DFT results

[ωB97X-D3(BJ)] gaseous GeMe3(OH), name: hydroxytrimethylgermane: zero-point energy = 3.367 eV
[ωB97X-D3(BJ)] gaseous SiOBr2, name: dibromooxosilicon: zero-point energy = 0.177 eV
[ωB97X-D3(BJ)] gaseous HfCpF3⁺, doublet, cation of: (cyclopentadienyl)trifluorohafnium: zero-point energy = 2.393 eV
[ωB97X-D3(BJ)] gaseous NS, name: nitrogen monosulfide: zero-point energy = 0.082 eV, harmonic frequency ωe = 1321 1/cm
[ωB97X-D3(BJ)] gaseous GaMe(CF3), name: methyl(trifluoromethyl)gallium: zero-point energy = 1.324 eV
[ωB97X-D3(BJ)] gaseous ZnMe2(NMe3), name: dimethyl(trimethylamine)zinc: zero-point energy = 5.283 eV
[ωB97X-D3(BJ)] gaseous AuCl(PF3)⁺, doublet, cation of: chloro(trifluorophosphine)gold: zero-point energy = 0.320 eV, harmonic wavenumber of the lowest-frequency vibration = 20 1/cm, ω_max (harmonic) = 1031 1/cm
[ωB97X-D3(BJ)] gaseous MoF5(SH), name: pentafluoro(sulfanyl)molybdenum: zero-point energy = 0.616 eV, harmonic wavenumber of the lowest-frequency vibration = 82 1/cm, ω_max (harmonic) = 2773 1/cm